Calculated properties

According to DFT-PBEsol, Cu2HPS4 [P1] has a conduction-band effective mass of 0.48 m₀.
According to PET-OMat-S (machine-learned potential), the neutral barium vacancy (13-fold site) in Ba4Ni [Fdd2] (30-atom cell, Ni-rich) has a ΔEf of 0.95 eV.
At the DFT (LDA) level, a silver dopant on a platinum site in Hf6PtGe2 [P31m] (1 in 6) shows an average DOS within approximately ±0.4 eV of the Fermi level of 0.883 states/eV per atom.
At the r2SCAN+rVV10 level, Zn substituting for Zr in AlB2-type ZrB2 [P6/mmm] (1 in 8) shows an average DOS within approximately ±0.4 eV of the Fermi level of 0.125 states/eV per atom.
At the DFT (r2SCAN) level, a nitrogen dopant on an oxygen site (site 2 of 5) in silicon dioxide (SiO2) [Cmc2_1] (1 in 16) shows a total spin magnetic moment of the cell of 1 μB and a largest atomic spin magnetic moment of 0.609 μB.
According to hybrid DFT (HSE06), MgBePb2As4 [I-4] has a conduction-band effective mass of 0.04 m₀.
According to rMS-RPBEl, a (001) surface slab of KNaZnSe2 (about 8 Å thick (on the ordered crystal's own axes), with Te for the outermost Se) has an electron affinity (EA) of 2.23 eV.
According to DFT (r2SCAN), the neutral selenium vacancy (site 3 of 3) in cadmium selenide (CdSe) [R3m] (42-atom cell) has a mean outward NN displacement Δr around the defect of -0.438 Å and a maximum atomic displacement in the host lattice of 0.740 Å.
At the DFT (r2SCAN) level, Sc5CuSe6S2 [R3m] (remark: doubtful: the result may have an error that comes from the set-up or the analysis) shows a conduction-band effective mass of 0.76 m₀.
At the hybrid DFT (HSE06) level, fluorite-type AuIn2 shows an average DOS within approximately ±0.4 eV of the Fermi level of 0.304 states/eV per atom.
At the hybrid DFT (HSE06) level, Zr3Zn4Se [I4/mcm] shows an average DOS within approximately ±0.4 eV of the Fermi level of 0.416 states/eV per atom.
At the DFT-PBEsol level, Ca2VMnO7 [Cm] shows a largest atomic spin magnetic moment of 1.391 μB.
According to DFT (r2SCAN), the (101) surface of Cu2ZrF8 [I422] (4.7 Å film) has an electron affinity (EA) of 5.98 eV.
At the DFT (LDA) level, a neutral silicon-on-germanium antisite defect in ordered TiSi0.5Ge0.5 [Pmmm] (32-atom cell, from the pure elements) (remark: doubtful: it includes the strain energy of another functional's geometry) shows a ΔEf of -0.09 eV.
At the DFT-PBEsol level, a hydrogen dopant on a nitrogen site (site 1 of 7) in Zr3Ti3NbN7 [Cm] (1 in 21) shows an energy of substitution of 2.38 eV.
According to r2SCAN+D3(BJ), a cadmium dopant on a niobium site (site 1 of 2) in niobium trisulfide-I [P-1] (1 in 8) has an energy of substitution of 3.35 eV.
At the hybrid DFT (HSE06) level, the (010) face of Pd3CuZn [Cmcm] (8.3 Å film) shows a computed band gap Eg of 0.00 eV.
According to rVV10, a sheet of Hf2SnS5Se [Cm] (1 layer) (remark: doubtful) has an IP of 6.40 eV.
According to DFT (r2SCAN), a 2D sheet of TaMoS2Se2 [P2/m] (3 layers) has an average DOS within approximately ±0.2 eV of the Fermi level of 0.475 states/eV per atom.
At the BLYP+D3(BJ) level, Mg2Cd2SeTe3 [Pmm2] shows a computed largest energy gap near the Fermi level of 1.365 eV and a computed ε(lowest unoccupied) − ε(highest occupied) of 1.365 eV.
At the rVV10 level, Ge3S2I2 [C2/m] shows a volume of 28.7 Å3/atom.
At the WC level, the (100) face of AgCu2Al4 [I4mm] (5.5 Å film) (remark: doubtful: the cells may differ in a second way, such as a distortion that only some of them made, so their differences needn't come from the stated change) shows an average DOS within approximately ±0.2 eV of the Fermi level of 0.389 states/eV per atom.
At the DFT (r2SCAN) level, Ti2Ru4PtAl3 [Cm] shows an average DOS within approximately ±0.4 eV of the Fermi level of 0.344 states/eV per atom.
According to DFT (r2SCAN), Pb substituting for Ga in B2 CoGa [Pm-3m] (1 in 16) (remark: doubtful) has an energy of substitution of 2.43 eV.
At the DFT (LDA) level, the neutral magnesium vacancy (site 1 of 3) in Mg6VFeO8 [P4/mmm] (32-atom cell, from the pure elements) (remark: doubtful: it includes the strain energy of another functional's geometry) shows a ΔEf of 2.89 eV.
According to hybrid DFT (HSE06), a gold dopant on a silver site (site 1 of 2) in PtAg3 [I4/mmm] (1 in 24) has an average DOS within approximately ±0.4 eV of the Fermi level of 0.223 states/eV per atom.
At the hybrid DFT (HSE06) level, the (100) face of zirconium disilicide (ZrSi2) [Cmcm] (5.5 Å film) shows a computed band gap Eg of 0.00 eV. Experiment gives bulk ZrSi2 (Cmcm) a band gap of 0 eV (metallic, no gap).
At the DFT (r2SCAN) level, a neutral platinum-on-zirconium antisite defect in ZrPt6Al [P4/mmm] (32-atom cell) shows an average DOS within approximately ±0.4 eV of the Fermi level of 0.650 states/eV per atom.
At the BEEF-vdW level, a neutral Co vacancy (next to 9 Co and 3 Fe) in FeCo3 [R-3m] (36-atom cell, Fe-rich) (remark: doubtful: it includes the strain energy of another functional's geometry) shows a ΔEf of 1.60 eV.
At the GAM level, a cobalt dopant on a nickel site (site 2 of 3) in Ti4RuNi3 [P4/mmm] (1 in 12) shows an energy of substitution of 0.03 eV.
According to DFT (r2SCAN), the neutral oxygen vacancy (site 2 of 3) in germania (GeO2) [Ima2] (36-atom cell) has a mean outward NN displacement Δr around the defect of -0.276 Å and a maximum atomic displacement in the host lattice of 0.293 Å.
At the hybrid DFT (HSE06) level, the (110) surface of ZrRuSb [F-43m] (15.5 Å film) shows a computed band gap Eg of 0.00 eV.